When YNiAl in P-62m is calculated with r2SCAN, the reflectivity at 450 nm is 55 %, the reflectivity at 550 nm is 56 %, the reflectivity at 633 nm is 52 % and the reflectivity at 650 nm is 51 %. We ran r2SCAN on intermetallic BaPt4Au8 in I4/mmm, tetragonal and found that its reflectivity at 450 nm is 47 %, its reflectivity at 550 nm is 50 %, its reflectivity at 633 nm is 55 % and its reflectivity at 650 nm is 56 %. When CaRhCu in Imma is calculated with r2SCAN, the reflectivity at 450 nm is 56 %, the reflectivity at 550 nm is 59 %, the reflectivity at 633 nm is 60 % and the reflectivity at 650 nm is 60 %. We ran r2SCAN on yttrium palladium germanide (YPd2Ge2) in I4/mmm, tetragonal and found that its reflectivity at 450 nm is 39 %, its reflectivity at 550 nm is 43 %, its reflectivity at 633 nm is 55 % and its reflectivity at 650 nm is 56 %.